DFT results

Within HSE06 hybrid DFT, aktashite (Cu$_6$Hg$_3$As$_4$S$_{12}$) is found to have a calculated bandgap of 1.30 eV.
Cs4NiPtAs4 (C2/m) was studied in HSE06 hybrid DFT, where its calculated bandgap equals 1.47 eV.